[r²SCAN+rVV10] IST (Immm): V/N = 28.8 Å^3/atom
[r2SCAN meta-GGA] RbBaSnNbO6 (P63mc): lattice thermal conductivity along the a axis at 300 K from the Boltzmann transport equation with r2SCAN = 1.69 W m-1 K-1, lattice thermal conductivity along the b axis at 300 K (BTE, r2SCAN) = 1.69 W m-1 K-1, lattice thermal conductivity κL in the c direction at 300 K from the phonon BTE with the r2SCAN functional = 1.96 W m-1 K-1, MFP below which phonons contribute 50% of κ_lat at 300 K (r²SCAN, BTE) = 4.5 nm, isotopically pure average lattice thermal conductivity at 300 K (r2SCAN, BTE) = 1.79 W m-1 K-1, four-phonon (4ph) share of scattering among the phonons responsible for heat transport at 300 K from the Peierls–Boltzmann equation in r2SCAN = 17.0 %